First-principles data

Rh2NiSn in Fm-3m, (111) surface / r2SCAN meta-GGA / surface energy: 1.8 J/m2
L12 TiZn₃(100) slab in Pm3̄m / r2SCAN meta-GGA / surface energy: 1.6 J/m2
orthorhombic TiCu₃(021) slab in Pmmn / r2SCAN meta-GGA / surface energy: 1.8 J/m2
tetragonal Zr₂Pd₃Cd(110) slab in P4/mmm / r2SCAN meta-GGA / surface energy: 1.3 J/m2
monoclinic Ga₂Se₅(101̄) slab in C2/m / r²SCAN+rVV10 / surface energy: 0.2 J/m2
orthorhombic TaNb(110) slab in Cmmm / r2SCAN meta-GGA / surface energy: 2.7 J/m2
orthorhombic BaNb₂O₆(023) slab in C222₁ / r2SCAN meta-GGA / surface energy: 1.0 J/m2
Ti4CuO2 in Cmcm, (130) surface / r2SCAN meta-GGA / surface energy: 1.7 J/m2
tetragonal Nb₈Os(321) slab in I4/mmm / r2SCAN meta-GGA / surface energy: 2.6 J/m2
hexagonal Sc₃Si₅(213̄1) slab in P6̄2m / r2SCAN meta-GGA / surface energy: 1.2 J/m2
monoclinic Na₄GaAl₂Si₃O₁₂Cl(100) slab in Cc / r2SCAN meta-GGA / surface energy: 1.2 J/m2
Cs2PtC2 in P-3m1, (10-10) surface / r2SCAN meta-GGA / surface energy: 0.2 J/m2
orthorhombic Ta₅B₆(151) slab in Cmmm / r2SCAN meta-GGA / surface energy: 3.2 J/m2
Ti3Zn2Ga in Cmmm, (151) surface / DFT (PBEsol) / surface energy: 2.1 J/m2
Fe4AlGe in F-43m, (211) surface / r2SCAN meta-GGA / surface energy: 1.2 J/m2
tetragonal Na₂EuGeS₄(110) slab in I4̄2m / r2SCAN meta-GGA / surface energy: 0.3 J/m2
half-Heusler TiPtSn(331) slab in F4̄3m / r²SCAN+rVV10 (remark: may be polar) / surface energy: 2.1 J/m2
monoclinic HgTi(AsO₄)₂(101̄) slab in C2/m / r2SCAN meta-GGA / surface energy: 0.5 J/m2
pyrochlore Lu₂Sn₂O₇(331) slab / r2SCAN meta-GGA (remark: may be polar) / surface energy: 1.5 J/m2
hexagonal Ni₂P(213̄1) slab, nonmagnetic calculation / r2SCAN meta-GGA / surface energy: 1.2 J/m2
rhombohedral Y₂N(101̄4) slab in R3̄m / r2SCAN meta-GGA / surface energy: 1.0 J/m2
monoclinic Cs₂SiSe₂S(001) slab in C2/m / r²SCAN+rVV10 / surface energy: 0.2 J/m2
KInTe2 in I4/mcm, (301) surface / r2SCAN meta-GGA / surface energy: 0.3 J/m2
triclinic Li₂Cu₃(010) slab in P1̄ / r2SCAN meta-GGA / surface energy: 1.0 J/m2